DFT results

formula & space group & system & method & remark & calculated lowest direct band-gap energy E$_{dir}$ [eV] & expt. \\
\hline
MgHg$_{4}$S$_{5}$ & I$\bar{4}$m2 & (100) facet, film 8.3 angstroms in thickness & PBE+D3 & - & 1.295 & - \\
In2SeS & Cm & - & PBE+D3(BJ) & - & 1.333 & - \\
GaAlN$_{2}$ & P3m1 & (11$\bar{2}$0) facet, film 4.8 angstroms in thickness & DFT (LDA) & - & 1.498 & - \\
HfZr$_{2}$Se$_{6}$ & P$\bar{3}$1m & - & r²SCAN+rVV10 & - & 1.348 & - \\
3R-tungsten disulfide & - & - & LDA+SOC & - & 1.591 & smallest direct gap = 2.06 eV (3R, 77 K, A exciton transition energy, exciton binding not added) \\
InGaAs$_{2}$ & Pmn2$_{1}$ & (100) facet, film 4.2 angstroms in thickness & DFT-PBEsol & - & 1.555 & Ga0.5In0.5As (alloy, F-43m): band gap = 0.72 eV (polycrystal, 300 K, direct, n = 5e16 to 2.5e18 cm-3, photoconductivity) \\
SrCu$_{2}$O$_{3}$ & Cmmm & (100) facet, film 8.0 angstroms in thickness & revPBE & doubtful: the gap is so narrow that the bands may be crossed or inverted & 0.138 & - \\
CdZnS$_{2}$ & P3m1 & (11$\bar{2}$0) facet, film 3.9 angstroms in thickness & RPBE & - & 2.955 & - \\